DFT results

According to r2SCAN, Th substituting for Ir at the Σ5 (210)[001] symmetric tilt grain boundary in fcc Ir (one Th atom per 0.17 nm² of boundary, pulled along its normal at 0 K with the lateral lattice held, 30-site bicrystal 3.9 Å across at its narrowest with boundaries 13 Å apart, strain counted from the clean bicrystal's length) (remark: not fully relaxed) has a distance from the center of the largest void to the nearest nucleus at 24% strain of 3.0 Å and a max. lateral slip, neighbouring atoms, 24% strain of 2.1 Å.
According to r2SCAN, the Σ5 (210)[001] symmetric tilt grain boundary in CsCl-type NiAl (pulled along its normal at 0 K with the lateral lattice held, 88-site bicrystal 5.7 Å across at its narrowest with boundaries 14 Å apart, 450 eV cutoff, strain counted from the clean bicrystal's length) (remark: not fully relaxed) has a distance from the center of the largest void to the nearest nucleus at 21% strain of 3.2 Å and a max. lateral slip, neighbouring atoms, 21% strain of 2.7 Å.